{"formula": "Hf2AlKO6", "sg": "P4/mmm", "xc": "DFT-PBEsol", "energy of formation [eV per atom]": -2.55}
{"formula": "Bi2Te3", "case": "2D slab", "xc": "DFT-HSE06", "theoretical smallest direct gap [eV]": 1.754}
{"formula": "InBiO2Te", "sg": "I4mm", "xc": "DFT (LDA)", "volume [Å³ per atom]": 18.3}
{"formula": "TaCoAl10", "sg": "R-3", "case": "-2.4% biaxial strain in the (0001) plane", "xc": "DFT-PBEsol", "lattice constant a [Å]": 4.792, "lattice constant c [Å]": 26.50, "density [g/cm³]": 4.818, "mean distance to the nearest neighbour [Å]": 2.680, "shortest distance from Ta to its first shell of neighbours [Å]": 2.766, "longest distance from Ta to its first shell of neighbours [Å]": 2.772}